NaPrTe2 (space group I4/mcm), (100) surface; r2SCAN+rVV10 (remark: the crystal distorts in a learned potential; 4f levels left out); χ (semilocal DFT) 5.21 eV; IE (semilocal DFT) 5.39 eV